First-principles data

Cu6In2BiSb (P-6m2) by MACE-MPA-0 (machine-learned potential) -> lowest optical phonon frequency at Γ (imaginary shown as negative) -32.43 1/cm
Mo2NbVSe8 (Pmm2) by HSE06+D3(BJ) -> mean atomic volume 19 Å³/atom
CrRuFeGa (F-43m) by LAK -> mean atomic volume 13 Å³/atom
Ni5Pd (P4/mmm) by PET-OMat-S (machine-learned potential) -> mean atomic volume 12 Å³/atom
SrMgSn2O6 (R3) by MACE-MPA-0 (machine-learned potential) (remark: without LO-TO splitting) -> ω_max(Γ) 622 1/cm
NiAgCu5 (R3m), +1% biaxial strain parallel to (0001) by r²SCAN -> strain perpendicular to the (0001) plane -0.776 %
Co2Ni (Pnma) by r²SCAN -> mean atomic volume 11 Å³/atom
WPd2Pt (I4/mmm), +1.5% biaxial strain parallel to (001) by r²SCAN -> strain perpendicular to the (001) plane -1.659 %